First-principles data

When SnCl4 adsorbed on α-cristobalite SiO2(101) with a mixed termination of 2.4 trimethylsiloxy and 2.4 OH nm⁻² (adsorbed as the whole molecule, 0.61 per square nanometre) is calculated with HSE06-D3//r2SCAN+rVV10 (remark: not checked against measurements; distant slab atoms move, so it may depend on the cell's size; one of several forms of this termination), the binding energy to the surface (negative if bound) is -0.65 eV.